According to r2SCAN meta-GGA, the (1 0 2) facet of La₉BiP₆S₂ [P2/m, monoclinic] has a surface energy of 0.83 J/m^2.
According to r2SCAN meta-GGA, the (001) surface of NaCa3Mn4Sn4 [P4mm] has a surface energy of 0.42 J/m^2.
At the r2SCAN meta-GGA level, the (0 0 1) facet of Lu₃GeS₂ [Immm, orthorhombic] shows a surface energy of 1.11 J/m^2.
At the r2SCAN+rVV10 level, the (210) surface of AuGa [Pnma] shows a surface energy of 1.10 J/m^2.
According to r2SCAN meta-GGA, the (1 1 1) facet of Sb₂TeO₈ [P2₁/c, monoclinic] has a surface energy of 1.32 J/m^2.
At the r2SCAN meta-GGA level, the (0001) facet of La₂Al₃Th₂Si₃O₅ [R3̄m, rhombohedral] shows a surface energy of 0.99 J/m^2.
At the r2SCAN meta-GGA level, the (1 0 0) facet of tristrontium aluminate [P2₁2₁2, orthorhombic] shows a surface energy of 0.99 J/m^2.
According to r2SCAN meta-GGA, the (112̄0) facet of RbTlNb₂Mo₂O₁₂ [R3m, rhombohedral] has a surface energy of 0.17 J/m^2.
According to r2SCAN meta-GGA, the (101̄3) facet of Co₂AlSi₂ [P3m1, trigonal] (spin polarisation off) has a surface energy of 2.11 J/m^2.
At the r2SCAN+rVV10 level, the (101) surface of SrThAsP [I41md] shows a surface energy of 0.94 J/m^2.
At the r2SCAN+D4 level, the (10-12) surface of GaBCH3F3 [P-3m1] (remark: perhaps lowered by a distortion) shows a surface energy of 0.07 J/m^2.
At the r2SCAN meta-GGA level, the (101) surface of TlAlGeSiO6 [I41/a] shows a surface energy of 0.86 J/m^2.